Simulation summary

formula, system, method, remark, result
a-In–Ga–Zn–O with cation ratio In:Ga:Zn = 2:1:2, "O atom (of a hydroxyl; neighbours Zn at 1.93 Å (which has 4 O), Zn at 2.07 Å (4 O), In at 2.43 Å (5 O); H at 0.979 Å; 0.98 Å from the defect) at interstitial H (charge +1; as a hydroxyl; nearest metals Zn at 2.4 Å, Zn at 2.5 Å, In at 2.8 Å, Ga at 3.0 Å and In at 3.1 Å)", r2SCAN ΔSCF, "a learned potential made the glass; without the cell's charged background, about 0.2 eV higher per unit of positive charge", core-level O 1s binding-energy shift (relative to its element's mean in the defect-free film) 1.82 eV
"a-InGaZnO4 (low density, 4.75 g/cc)", hydroxyl's O at interstitial H (charge -1; with two electrons trapped on metals), HSE06 ΔSCF on r2SCAN geometries, "a learned potential made the glass; without the cell's charged background, about 0.2 eV higher per unit of positive charge; some sites may ionize in a larger cell; some sites include a lasting rearrangement of the glass; most sites are probably less stable than at charge +1", "core-level O 1s binding-energy shift (relative to its element's mean in the defect-free film, mean over the 6 sites where it's bonded to 1 In and 1 Zn) 0.53 eV; core-level O 1s binding-energy shift (relative to its element's mean in the defect-free film, mean over the 3 sites where it's bonded to 1 In and 2 Zn) 1.62 eV"
amorphous ZrO2 on an amorphous Al2O3 substrate, O atom (bonded to 1 Al at 1.84 Å and 3 Zr at 2.06 to 2.65 Å; 2.4 Å from the defect's centre; 0.6 Å into the amorphous ZrO2 from the interface) at an O vacancy (charge 0; 1.7 Å into the amorphous ZrO2 from the interface) in a stack, PBEsol ΔSCF on HSE06 geometries, atoms' shifts narrowly missed their lab check; one small model of the interface, core-level O 1s binding-energy shift (relative to the mean line inside the amorphous ZrO2 without the defect) 0.45 eV; initial-state part of the O 1s shift (relative to the mean line inside the amorphous ZrO2 without the defect) 0.25 eV; final-state (screening) part of the O 1s shift (relative to the mean line inside the amorphous ZrO2 without the defect) 0.20 eV
amorphous Ga2O3, "O atom (neighbours Ga at 1.84 Å (which has 4 O), Ga at 1.90 Å (4 O), Ga at 2.01 Å (5 O); 3.74 Å from the defect) at interstitial H (charge -1; as H on metal; nearest metals Ga at 1.5 Å, Ga at 1.9 Å, Ga at 2.9 Å, Ga at 3.2 Å and Ga at 3.3 Å)", HSE06 ΔSCF on r2SCAN geometries, "not checked against measurements; a learned potential made the glass; usually not the lowest form at this charge; without the cell's charged background, about 0.2 eV higher per unit of positive charge", core-level O 1s binding-energy shift (relative to its element's mean in the defect-free film) -0.01 eV
a-In–Ga–Zn–O with cation ratio In:Ga:Zn = 5:1:3, "O atom (neighbours Zn at 1.98 Å (which has 4 O), In at 2.14 Å (5 O), In at 2.20 Å (5 O), In at 2.27 Å (6 O); 2.69 Å from the defect) at an O vacancy holding one H (charge +1; as H on metal; the missing O was bonded to 3 In and 1 Ga; nearest metals Ga at 1.8 Å, In at 2.2 Å, In at 2.3 Å, In at 2.3 Å and In at 3.4 Å)", HSE06 ΔSCF on r2SCAN geometries, "not checked against measurements; a learned potential made the glass; without the cell's charged background, about 0.2 eV higher per unit of positive charge", core-level O 1s binding-energy shift (relative to its element's mean in the defect-free film) 0.13 eV
a-In–Ga–Zn–O with cation ratio In:Ga:Zn = 2:1:1, "O atom (neighbours Zn at 1.93 Å (which has 4 O), In at 2.09 Å (4 O), In at 2.29 Å (5 O), Zn at 2.42 Å (5 O); 2.71 Å from the defect) at an O vacancy (charge +2; the missing O was bonded to 2 In and 1 Ga; nearest metals In at 2.2 Å, Ga at 2.7 Å, Zn at 2.7 Å, In at 2.7 Å and Zn at 3.0 Å)", HSE06 ΔSCF on r2SCAN geometries, "not checked against measurements; a learned potential made the glass; without the cell's charged background, about 0.2 eV higher per unit of positive charge", core-level O 1s binding-energy shift (relative to its element's mean in the defect-free film) 0.34 eV
non-crystalline In-Ga oxide of metal composition In:Ga = 1:2, "O atom (neighbours Ga at 1.83 Å (which has 4 O), Ga at 1.98 Å (4 O), In at 2.08 Å (6 O); 3.77 Å from the defect) at interstitial H (charge -1; as H on metal; nearest metals Ga at 1.8 Å, In at 1.9 Å, In at 2.7 Å, Ga at 2.9 Å and Ga at 3.4 Å)", LAK ΔSCF on r2SCAN geometries, "not checked against measurements; a learned potential made the glass; usually not the lowest form at this charge; without the cell's charged background, about 0.2 eV higher per unit of positive charge", core-level O 1s binding-energy shift (relative to its element's mean in the defect-free film) -0.26 eV
adsorbate-free Rh (111) facet, "O atom (bonded to 3 Rh of the surface) of reacted H2O2 (split into O (on Rh) and H2O (on Rh)), areal coverage of 1.01 per square nanometer", r2SCAN ΔSCF on r2SCAN+rVV10 geometries, not checked against measurements; other products may be lower, "core-level O 1s binding-energy shift (relative to O bonded to H and O in gaseous H2O2, after adding the adsorbate-free surface's work function) -5.72 eV; initial-state part of the O 1s shift (relative to O bonded to H and O in gaseous H2O2, after adding the adsorbate-free surface's work function) 0.35 eV; final-state (screening) part of the O 1s shift (relative to O bonded to H and O in gaseous H2O2, after adding the adsorbate-free surface's work function) -6.07 eV"
non-crystalline In-Zn oxide of metal composition In:Zn = 1:3, "O atom (neighbours Zn at 1.99 Å (which has 3 O), Zn at 2.02 Å (4 O), In at 2.13 Å (6 O), In at 2.30 Å (6 O)), non-defective cell, melt-quench realization 4", r2SCAN ΔSCF, not checked against measurements; a learned potential made the glass, core-level O 1s binding-energy shift (relative to its element's mean in the defect-free film) 0.39 eV
a-In–Ga–Zn–O with cation ratio In:Ga:Zn = 4:1:1, "O atom (neighbours Ga at 1.92 Å (which has 4 O), Ga at 1.96 Å (5 O), Zn at 1.99 Å (4 O), In at 2.27 Å (6 O)), non-defective cell, melt-quench realization 4", r2SCAN ΔSCF, not checked against measurements; a learned potential made the glass, core-level O 1s binding-energy shift (relative to its element's mean in the defect-free film) 0.65 eV
a-In–Ga–Zn–O with cation ratio In:Ga:Zn = 1:4:1, "O atom (neighbours Ga at 1.85 Å (which has 4 O), Zn at 1.89 Å (4 O), In at 2.05 Å (5 O); 3.82 Å from the defect) at an O vacancy (charge +2; the missing O was bonded to 1 In and 2 Ga; nearest metals Ga at 1.7 Å, Ga at 2.1 Å, In at 2.8 Å, Zn at 3.0 Å and Ga at 3.4 Å)", LAK ΔSCF on r2SCAN geometries, "not checked against measurements; a learned potential made the glass; without the cell's charged background, about 0.2 eV higher per unit of positive charge", core-level O 1s binding-energy shift (relative to its element's mean in the defect-free film) -0.69 eV
clean C54-TiSi2(001), "O atom (bonded to N, and to Ti of the surface) of intact adsorbed NO, areal coverage of 0.64 per square nanometer", r2SCAN ΔSCF on r2SCAN+rVV10 geometries, "not checked against measurements; the thin slab distorts; the surface is metastable, as it has a lower form; at best metastable, as a reacted form is lower", "core-level O 1s binding-energy shift (relative to O bonded to 2 H in gaseous H2O, after adding the adsorbate-free surface's work function) -5.28 eV; initial-state part of the O 1s shift (relative to O bonded to 2 H in gaseous H2O, after adding the adsorbate-free surface's work function) 0.36 eV; final-state (screening) part of the O 1s shift (relative to O bonded to 2 H in gaseous H2O, after adding the adsorbate-free surface's work function) -5.64 eV"
SiO2 on Si(001) (model 2), O atom (bonded to 2 Si at 1.67 to 1.68 Å with an angle of 142°; 2.9 Å from the defect's centre; 2.0 Å into the Si from the interface) at a regular Si-Si bond with added 2 H (charge 0; 1.3 Å into the Si from the interface) in a stack, r2SCAN ΔSCF on HSE06 geometries, "atoms' shifts narrowly missed their lab check; one small model of the interface; atoms move off their sites; the named bond stays whole, and another breaks", core-level O 1s binding-energy shift (relative to the same atom without the defect) -0.04 eV
"HfO2 (monoclinic, (001) orientation) on SiO2 (amorphous)", O atom (bonded to 3 Hf at 2.04 to 2.14 Å; 6.0 Å into the monoclinic HfO2 from the interface) in a stack, PBEsol ΔSCF on HSE06 geometries, atoms' shifts narrowly missed their lab check; one small model of the interface, core-level O 1s binding-energy shift (relative to the mean line inside the monoclinic HfO2) -0.20 eV; initial-state part of the O 1s shift (relative to the mean line inside the monoclinic HfO2) -0.20 eV; final-state (screening) part of the O 1s shift (relative to the mean line inside the monoclinic HfO2) 0.00 eV
Al-doped HfO2/SiO2 on Si(001), O atom (bonded to 2 Hf at 1.88 to 1.98 Å with an angle of 136°; 4.0 Å into the amorphous HfO2 from the SiO2/HfO2 interface nearest the channel's upper face) in a stack, PBEsol ΔSCF on HSE06 geometries, atoms' shifts narrowly missed their lab check; one small model of the interface; a final state kept from drawing electrons into an empty level; includes this model's interface dipole, core-level O 1s binding-energy shift (relative to the mean line inside the amorphous SiO2 on the channel's upper face) -1.34 eV; initial-state part of the O 1s shift (relative to the mean line inside the amorphous SiO2 on the channel's upper face) 0.01 eV; final-state (screening) part of the O 1s shift (relative to the mean line inside the amorphous SiO2 on the channel's upper face) -1.35 eV
a-In–Ga–Zn–O with cation ratio In:Ga:Zn = 10:1:1, "O atom (neighbours Ga at 1.87 Å (which has 4 O), In at 2.09 Å (5 O), In at 2.10 Å (4 O); 2.35 Å from the defect) at an O vacancy (charge 0; the missing O was bonded to 3 In; nearest metals In at 1.7 Å, In at 2.1 Å, In at 2.1 Å, In at 3.1 Å and In at 3.6 Å)", LAK ΔSCF on r2SCAN geometries, not checked against measurements; a learned potential made the glass, core-level O 1s binding-energy shift (relative to its element's mean in the defect-free film) 0.17 eV
a-In–Ga–Zn–O with cation ratio In:Ga:Zn = 1:2:1, "O atom (neighbours In at 2.07 Å (which has 6 O), In at 2.09 Å (6 O), In at 2.12 Å (5 O)), non-defective cell, melt-quench realization 1", HSE06 ΔSCF on r2SCAN geometries, not checked against measurements; a learned potential made the glass, core-level O 1s binding-energy shift (relative to its element's mean in the defect-free film) -0.86 eV
non-crystalline Ga-Zn oxide of metal composition Ga:Zn = 1:1, "O atom (neighbours Ga at 1.91 Å (which has 4 O), Zn at 1.96 Å (3 O), Zn at 2.07 Å (4 O), Zn at 2.14 Å (4 O); 3.06 Å from the defect) at an O vacancy holding one H (charge -1; as H on metal; the missing O was bonded to 1 Ga and 3 Zn; nearest metals Ga at 1.5 Å, Zn at 1.7 Å, Zn at 1.8 Å, Zn at 2.0 Å and Ga at 3.3 Å)", HSE06 ΔSCF on r2SCAN geometries, "not checked against measurements; a learned potential made the glass; metals trap two of the electrons, and in HSE06 such forms are almost never as stable as charge +1; without the cell's charged background, about 0.2 eV higher per unit of positive charge", core-level O 1s binding-energy shift (relative to its element's mean in the defect-free film) 0.34 eV
amorphous SiO2 with 4.1 OH per nm², "O atom (in C6H15O3Si; bonded to C and Si; accepting an H bond from O) of the adsorbed product of the step O-H* + Si(OEt)4 → O-Si(OEt)3* + EtOH, coverage 0.69 per nm²", HSE06 ΔSCF on r2SCAN+rVV10 geometries, "not checked against measurements; one small patch, and a learned potential made the glass; the surface is metastable, as it has a lower form; the product may have lower forms", core-level O 1s binding-energy shift (relative to O bonded to C and Si in gaseous Si(OEt)4) 0.60 eV
non-crystalline In-Zn oxide of metal composition In:Zn = 5:1, "O atom (of a hydroxyl; neighbours In at 2.24 Å (which has 6 O), In at 2.27 Å (6 O), In at 2.33 Å (6 O); H at 1.007 Å; 1.01 Å from the defect) at interstitial H (charge +1; as a hydroxyl; nearest metals Zn at 2.2 Å, In at 2.5 Å, In at 2.5 Å, Zn at 2.7 Å and In at 2.8 Å)", HSE06 ΔSCF on r2SCAN geometries, "a learned potential made the glass; without the cell's charged background, about 0.2 eV higher per unit of positive charge", core-level O 1s binding-energy shift (relative to its element's mean in the defect-free film) 1.18 eV
a-In2O3, "O atom (neighbours In at 2.16 Å (which has 5 O), In at 2.16 Å (5 O), In at 2.23 Å (5 O), In at 2.28 Å (5 O); 2.29 Å from the defect) at an O vacancy (charge +2; the missing O was bonded to 4 In; nearest metals In at 2.2 Å, In at 2.4 Å, In at 2.4 Å, In at 2.7 Å and In at 4.0 Å)", r2SCAN ΔSCF, "not checked against measurements; a learned potential made the glass; without the cell's charged background, about 0.2 eV higher per unit of positive charge", core-level O 1s binding-energy shift (relative to its element's mean in the defect-free film) 0.60 eV
a-In–Ga–Zn–O with cation ratio In:Ga:Zn = 2:2:1, "O atom (of a hydroxyl; neighbours Zn at 2.07 Å (which has 4 O), In at 2.22 Å (5 O), In at 2.32 Å (6 O); H at 0.969 Å; 0.97 Å from the defect) at interstitial H (charge -1; as a hydroxyl; nearest metals Zn at 2.4 Å, Zn at 2.5 Å, In at 2.8 Å, In at 2.9 Å and In at 2.9 Å)", HSE06 ΔSCF on r2SCAN geometries, "a learned potential made the glass; metals trap two of the electrons, and in HSE06 such forms are almost never as stable as charge +1; includes a lasting rearrangement of the glass; without the cell's charged background, about 0.2 eV higher per unit of positive charge", core-level O 1s binding-energy shift (relative to its element's mean in the defect-free film) 0.96 eV
orthorhombic Hf0.5Zr0.5O2(100)/amorphous SiO2 stack, O atom (bonded to 3 Si at 1.75 to 1.82 Å; 4.5 Å from the defect's centre; 5.1 Å into the amorphous SiO2 from the interface) at an O vacancy (charge +2; 3.3 Å into the amorphous SiO2 from the interface) in a stack, HSE06 ΔSCF, atoms' shifts narrowly missed their lab check; one small model of the interface; the alloy is an ordered stand-in, core-level O 1s binding-energy shift (relative to the same atom without the defect) 3.02 eV
model 2 of an amorphous SiO2 film on amorphous InGaZnO4, mean line of the regular O atoms inside the amorphous SiO2 in a stack, HSE06 ΔSCF, one small model of the interface; includes this model's interface dipole, core-level O 1s binding-energy shift (relative to the mean line inside the amorphous InGaZnO4) 1.82 eV